Simulation summary

Crystal & Space group & Theory & Result \\
\hline
Sc$_{3}$BiS$_{6}$ & P2$_{1}$/m & HSE06 & calculated direct gap E$_{g}$^dir 2.46 eV; calculated band gap including spin-orbit coupling 1.97 eV \\
BaSrSiO4 & Pnma & HSE06 & calculated direct gap E$_{g}$^dir 6.54 eV \\